First-principles data

According to HISS, La$_{8}$Ag$_{2}$Al in C2/m, monoclinic has a computed band-gap energy of 0.0 eV. According to HSE06, the (1 1 0) Hf$_{5}$In$_{3}$ surface in P4/mmm, tetragonal (thickness t = 8.7 Å) has a computed band-gap energy of 0.0 eV.